Calculated properties

PBEsol gives the palladium nickel fluoride PdNiF6 in R-3, no. 148 a largest single-site spin moment (m_max) of 1.545 Bohr magnetons.
r²SCAN gives the (001) surface of europium nickel silicide EuNiSi2 in Cmcm, no. 63 (4.0 Å film) (remark: not the ground state) a WF of 3.52 eV.
PBEsol gives a neutral Ta-on-Nb antisite in TaNbC2 in R-3m (32-atom cell, from the pure elements) a formation energy E_f of -0.07 eV.
HSE06 predicts that Ca at the Mg position (site 2 of 2) in magnesium scandium tungsten oxide Mg2ScWO6 in R3, no. 146 (1 in 8) (remark: doubtful: it includes the strain energy of another functional's geometry) has a substitutional energy of -0.57 eV.
HSE03 gives NbNi3 intermetallic in P6_3/mmc, no. 194 an electronic DOS in a window of about ±0.2 eV centered on the Fermi energy of 0.408 states/eV per atom.
rVV10 gives the barium silver oxide Ba2AgO3 in Immm, no. 71 (remark: doubtful: it includes the strain energy of another functional's geometry) a ΔEf of -2.09 eV atom⁻¹.
HSE06 gives Pb at the Ga position in ordered Ga0.5Al0.5BAs2 in Amm2, no. 38 (1 in 4) a computed largest eigenvalue gap in the neighborhood of the Fermi level of 0.479 eV and a computed ε(lowest unoccupied) − ε(highest occupied) of 0.000 eV.
LDA gives a neutral vacancy on the Nb sublattice (site 1 of 6) in WNb6C2N5 in P1, no. 1 (28-atom cell, from the pure elements) (remark: doubtful: it includes the strain energy of another functional's geometry) a formation energy E_f of 4.68 eV.
rev-vdW-DF2 gives P at the S position in WSeS in P-6m2, no. 187 (1 in 8) a substitutional energy of 1.63 eV.
mBEEF gives a neutral vacancy on the Ti sublattice (14-fold site) in titanium indium oxide Ti3InO in Cmcm, no. 63 (30-atom cell) an electronic DOS in a window of about ±0.4 eV centered on the Fermi energy of 0.691 states/eV per atom.
HSE06 predicts that a neutral Pd vacancy (next to 4 Mg, 4 Pd and 4 Pt) in Mg2PtPd3 in Cmmm (36-atom cell, from the pure elements) (remark: doubtful: it includes the strain energy of another functional's geometry) has a formation energy E_f of 1.67 eV.
r²SCAN predicts that the (010) surface of Mn2Pt6Ni intermetallic in Fmmm, no. 69 (11.3 Å film) (remark: not the ground state) has a specific surface energy of 1.68 J/m².
PBEsol gives Sc2SbSe(11-20) in P-6m2, no. 187 (9.8 Å film) a specific surface energy of 1.02 J/m².
GW (G₀W₀@r2SCAN) predicts that S at the O position (site 4 of 4) in BaH2I2O7 in C2/c, no. 15 (1 in 14) has a computed largest eigenvalue gap in the neighborhood of the Fermi level of 4.590 eV and a computed ε(lowest unoccupied) − ε(highest occupied) of 4.590 eV.
r²SCAN gives Ge substituting for Sn in antiperovskite Ba3SnO in Pm-3m (1 in 7) a substitutional energy of 0.74 eV.
r²SCAN predicts that a neutral vacancy on the Ga sublattice (next to 1 Ga and 3 N) in AlGa3NP3 in R3m, no. 160 (32-atom cell, from the pure elements) has a formation energy E_f of 1.67 eV.